DFT results

When TaAu2 in I4/mmm, no. 139 is calculated with r2SCAN+rVV10, the formation energy is 0.03 eV per atom. When ZrMoN2 in P-6, no. 174 is calculated with HSE06 (remark: doubtful: it includes the strain energy of another functional's geometry), the formation energy is -1.06 eV per atom. We ran LDA on CaScP in P4/nmm (remark: doubtful: it includes the strain energy of another functional's geometry) and found that its formation energy is -1.02 eV per atom. We ran vdW-DF-cx on Sr3CaSiGeO8 in C2, no. 5 (remark: doubtful: it includes the strain energy of another functional's geometry) and found that its formation energy is -2.92 eV per atom. We ran AM05 on ScMgAu2 in P4/mmm, no. 123 and found that its formation energy is -0.74 eV per atom. We ran WC on YRhPdIn in F-43m, no. 216 (remark: doubtful: it includes the strain energy of another functional's geometry) and found that its formation energy is -0.76 eV per atom. When In2Ga2S3Te in P3m1 is calculated with MACE-MPA-0+D3(BJ) (machine-learned potential), the formation energy is -0.53 eV per atom. We ran PET-MAD-S 1.6 (machine-learned potential) on ordered MgTe0.25S0.75 in P-43m, no. 215 and found that its formation energy is -1.48 eV per atom. We ran PBEsol on Cs2PbBrI3 in Immm and found that its formation energy is -1.39 eV per atom. We ran MACE-MPA-0 (machine-learned potential) on CaLa2TiO6 in C2/m, no. 12 and found that its formation energy is -3.43 eV per atom. We ran PBEsol on LuAgF4 in P4/mmm and found that its formation energy is -2.96 eV per atom. We ran PBEsol on Cu2Si in Cmcm, no. 63 and found that its formation energy is -0.06 eV per atom. When MgCdS2 in Pc is calculated with optPBE-vdW, the formation energy is -1.12 eV per atom. We ran r2SCAN on La4CS2 in Cmmm, no. 65 and found that its formation energy is -1.49 eV per atom. When MnAu2 in I4/mmm is calculated with PBEsol, the formation energy is -0.06 eV per atom. When Ba2MgCaSe4 in P2/m, no. 10 is calculated with AM05 (remark: doubtful: it includes the strain energy of another functional's geometry), the formation energy is -1.73 eV per atom.